First-principles data

Task: estimate the r2SCAN-D4//ωB97X-D3(BJ) result for the gas-phase dissociative electron attachment e⁻ + SeMe(CF3) → Se(CF3) + CH3⁻ (remark: not checked against measurements).
Answer: Eth (thermochemical, 0 K) 2.77 eV

Task: estimate the HSE06 on r2SCAN+rVV10 geometries result for wurtzite Ga0.75Sc0.25N doped with 4.17% Y on the cation sites (stress-free, single Ga34Sc12Y2N48 special quasirandom structure, collective polarization reversal through the hexagonal-BN-like intermediate).
Answer: calculated Eg (at the transition state) 2.6 eV